Simulation summary

| formula | symmetry | system | theory | mean atomic volume [Å³/atom] |
|---|---|---|---|---|
| In$_{5}$Ru$_{6}$Sn | Cmmm | +1% biaxial strain in the (001) plane | DFT (PBEsol) | 16.3 |
| C$_{3}$GeSi$_{7}$Sn | Cm | -3% biaxial strain in the (001) plane | DFT (PBEsol) | 14.9 |
| CrRhTa$_{2}$V$_{2}$ | Pm | - | DFT (PBEsol) | 14.3 |
| ordered CdSe$_{0.125}$Te$_{0.875}$ | Pmm2 | - | r²SCAN+D4+SOC | 34.0 |